Simulation summary

DFT (r2SCAN) gives Ta10MoW in C2/m (+0.75% biaxial strain in the (001) plane) a density of states within about 0.4 eV of the Fermi level of 1.098 states/eV per atom, an energy relative to the unstrained cell of 1.782 meV/atom and a mean in-plane stress, positive in tension of 1.956 GPa.